compound	case	method	remark	result
amorphous In-Ga-Zn oxide (In:Ga:Zn = 2:1:1)	In atom (neighbours O at 2.05, 2.07, 2.11 and 2.31 Å; H at 1.88 Å; nearest metal Ga at 3.12 Å; 1.88 Å from the defect) at an O vacancy holding one H (charge +1; as H on metal; the missing O was bonded to 4 In; nearest metals In at 2.0 Å, In at 2.3 Å, In at 2.5 Å, In at 2.7 Å and In at 3.6 Å)	HSE06 on r2SCAN geometries	such values missed their lab check, which had only other elements; a learned potential made the glass	C_Q(¹¹⁵In) -144 MHz; EFG asymmetry parameter η 0.71
In-Ga-Zn oxide (amorphous, 5:1:3 metal atomic ratio)	In atom (bonded to 6 O at 2.16 to 2.37 Å), defect-free, quenched sample 1	LAK on r2SCAN geometries	such values missed their lab check, which had only other elements; a learned potential made the glass	C_Q(¹¹⁵In) -148 MHz
amorphous InGaZnO4 of low density (5.53 g/cm³)	In atom (bonded to 6 O; 3.85 Å from the defect) at an O vacancy holding one H (charge -1; as H on metal; the missing O was bonded to 1 In and 2 Ga; nearest metals Ga at 1.6 Å, In at 2.3 Å, Ga at 2.6 Å, Zn at 3.5 Å and Ga at 3.5 Å)	HSE06 on r2SCAN geometries	such values missed their lab check, which had only other elements; a learned potential made the glass; metals trap two of the electrons, and in HSE06 such forms are almost never as stable as charge +1; includes a lasting rearrangement of the glass	C_Q(¹¹⁵In) -87 MHz
In-Ga-Zn oxide (amorphous, 2:1:2 metal atomic ratio)	In atom (bonded to 4 O; to 5 O without the defect; 3.64 Å from the defect) at interstitial H (charge -1; as H on metal; nearest metals In at 1.8 Å, Zn at 1.8 Å, In at 3.0 Å, Zn at 3.1 Å and Zn at 3.2 Å)	LAK on r2SCAN geometries	such values missed their lab check, which had only other elements; a learned potential made the glass; usually not the lowest form at this charge	C_Q(¹¹⁵In) 193 MHz
amorphous In2O3	In atom (bonded to 5 O; 2.82 Å from the defect) at an O vacancy holding one H (charge -1; as H on metal; the missing O was bonded to 3 In; nearest metals In at 1.4 Å, In at 1.9 Å, In at 2.3 Å, In at 3.1 Å and In at 3.8 Å)	HSE06 on r2SCAN geometries	such values missed their lab check, which had only other elements; a learned potential made the glass; metals trap two of the electrons, and in HSE06 such forms are almost never as stable as charge +1	C_Q(¹¹⁵In) 272 MHz
In-Ga-Zn oxide (amorphous, 1:1:4 metal atomic ratio)	In atom (bonded to 5 O; 2.62 Å from the defect) at an O vacancy (charge +2; the missing O was bonded to 2 In, 1 Ga and 1 Zn; nearest metals In at 1.9 Å, Zn at 2.0 Å, Ga at 2.4 Å, In at 2.6 Å and Zn at 3.2 Å)	LAK on r2SCAN geometries	such values missed their lab check, which had only other elements; a learned potential made the glass	C_Q(¹¹⁵In) -458 MHz
amorphous indium zinc oxide with an atomic In:Zn ratio of 1:1	In atom (bonded to 4 O and 1 H; to 5 O without the defect; 2.17 Å from the defect) at an O vacancy holding one H (charge +1; as H on metal; the missing O was bonded to 4 In; nearest metals In at 2.1 Å, In at 2.2 Å, In at 2.8 Å, Zn at 3.2 Å and In at 3.2 Å)	LAK on r2SCAN geometries	such values missed their lab check, which had only other elements; a learned potential made the glass; includes a lasting rearrangement of the glass; the sign means little, as η is near 1	C_Q(¹¹⁵In) 196 MHz
In-Ga-Zn oxide (amorphous, 1:3:6 metal atomic ratio)	In atom (bonded to 6 O at 2.12 to 2.36 Å), defect-free, quenched sample 3	r²SCAN	such values missed their lab check, which had only other elements; a learned potential made the glass	C_Q(¹¹⁵In) -178 MHz; EFG asymmetry parameter η 0.64